Calculated properties

| Crystal | Symmetry | Method | Result |
|---|---|---|---|
| MgIn₂ZrN₄ | #121 | PBE0 | calculated energy gap 3.1 eV |
| YCuSnS₃ | #11 | r2SCAN | bulk modulus 44 GPa |
| CsYSe₂ | #166 | r2SCAN-L | enthalpy of formation -1.9 eV/atom |
| CdSnAsSb | #9 | rVV10 | enthalpy of formation -0.1 eV/atom |
| HfCl2Br2 | P2/c | HSE06+D3 | a 6.487 angstrom; b-axis lattice constant 8.136 angstrom; lattice constant c 6.224 angstrom; crystal density 4.259 g/cm3; avg. NN distance r_NN 2.458 angstrom; angle between the a and c axes of the conventional cell 103.7 deg |
| Pb3Hg2Se5 | R3m | PBEsol | directional harmonic mean hole mass ⟨1/m_h*⟩⁻¹ 0.519 m0 |
| SnBiF5 | C2/c | PBEsol | bulk modulus 24 GPa |
| Al5AsSb4 | I-4m2 | PBEsol | bulk modulus 57 GPa |